Computed values

scalar-relativistic r2SCAN predicts that the isolated neutral N–Ti diatomic system (lowest electronic state found, spin-unrestricted) has a net number of unpaired spins (1.4 Å apart) of 1.
scalar-relativistic r2SCAN gives an isolated pair of neutral Cr and Zn atoms (lowest electronic state found, spin-unrestricted) (remark: spin-contaminated, so the true ground state's may differ) a net number of unpaired spins (0.5 Å apart) of 2, a net number of unpaired spins (1.2 Å apart) of 2 and a net number of unpaired spins (1.3 Å apart) of 4.
scalar-relativistic MP2 gives the isolated neutral Ne–Co diatomic system (lowest electronic state found, spin-unrestricted) (remark: unlike r2SCAN's) a net number of unpaired spins (1.5 Å apart) of 1.
scalar-relativistic r2SCAN predicts that the isolated neutral As–Sn diatomic system (lowest electronic state found, spin-unrestricted) has a net number of unpaired spins (0.8 Å apart) of 1, a net number of unpaired spins (0.9 Å apart) of 1, a net number of unpaired spins (1 Å apart) of 1, a net number of unpaired spins (1.1 Å apart) of 1, a net number of unpaired spins (1.2 Å apart) of 1 and a net number of unpaired spins (1.3 Å apart) of 1.
scalar-relativistic r2SCAN predicts that an isolated pair of neutral H and Ga atoms (lowest electronic state found, spin-unrestricted) has a net number of unpaired spins (0.05 Å apart) of 2, a net number of unpaired spins (0.07 Å apart) of 2, a net number of unpaired spins (0.1 Å apart) of 2, a net number of unpaired spins (0.125 Å apart) of 2, a net number of unpaired spins (0.15 Å apart) of 2 and a net number of unpaired spins (0.2 Å apart) of 2.
scalar-relativistic PBE0 gives the isolated neutral Ne–Rh diatomic system (lowest electronic state found, spin-unrestricted) (remark: unlike r2SCAN's) a net number of unpaired spins (2 Å apart) of 1.
scalar-relativistic MP2 gives the isolated neutral Mo–Ba diatomic system (lowest electronic state found, spin-unrestricted) (remark: less sure, as one determinant describes the pair poorly; unlike r2SCAN's) a net number of unpaired spins (2.2 Å apart) of 2.
scalar-relativistic r2SCAN gives the isolated neutral Mn–Co diatomic system (lowest electronic state found, spin-unrestricted) a net number of unpaired spins (0.6 Å apart) of 4, a net number of unpaired spins (0.7 Å apart) of 4, a net number of unpaired spins (0.8 Å apart) of 4, a net number of unpaired spins (0.9 Å apart) of 2, a net number of unpaired spins (1 Å apart) of 2 and a net number of unpaired spins (1.1 Å apart) of 2.